Al7BN8 in Cm, substitutional calcium on the boron site, atomically ordered alloy / r²SCAN / Ca–N nearest-neighbour bond length for charge 0: 2.23 Å / Δr(Ca) from the lattice site, q = 0: 0.13 Å / Ca–N nearest-neighbour bond length for charge -1: 2.24 Å / Δr(Ca) from the lattice site, q = -1: 0.19 Å